First-principles data

PET-MAD-S 1.6 (machine-learned potential) predicts that ordered Al0.5Ga0.5N (P-4m2, tetragonal) has a lattice thermal conductivity at 300 K, averaged over x, y and z of 110.3 W m⁻¹ K⁻¹, a phonon thermal conductivity κph in the plane normal to c at 300 K of 128.3 W m⁻¹ K⁻¹, a lattice thermal conductivity parallel to c (300 K) of 74.27 W m⁻¹ K⁻¹ and an orientation-averaged phonon thermal conductivity at 300 K for isotopically pure material of 119.6 W m⁻¹ K⁻¹.